r2SCAN meta-GGA predicts that an O atom (of a hydroxyl; neighbours Zn at 2.00 Å (which has 5 O), Ga at 2.05 Å (6 O), In at 2.25 Å (6 O); H at 0.975 Å; 0.97 Å from the defect) at interstitial H (charge -1; as a hydroxyl; nearest metals Zn at 2.5 Å, Ga at 2.8 Å, In at 2.9 Å, Zn at 3.0 Å and Ga at 3.1 Å) in amorphous InGaZnO4 cooled from the melt at 270 K/ps (remark: such values missed their lab check; a learned potential made the glass; metals trap two of the electrons, and in HSE06 such forms are almost never as stable as charge +1; includes a lasting rearrangement of the glass) has a ¹⁷O NMR quadrupolar coupling parameter C_Q of -6.62 MHz and a η_Q of 0.14.